Simulation summary

HSE06 (partly with r2SCAN force constants) + T-matrix and Boltzmann transport gives the point defect Au_Si in β-silicon carbide (neutral defect with 3 unpaired electrons, concentration 1 × 10²⁰ cm⁻³) (remark: the same calculation in r2SCAN missed its lab check; leaves out scattering by the defect's spin or reorientation; from a small supercell, whose images affect the defect strongly) a phonon thermal conductivity at 300 K with the defect's mass mismatch but unchanged force constants of 177 W/(m·K) and a κ_L (300 K, defect IFC perturbation only) of 320 W/(m·K).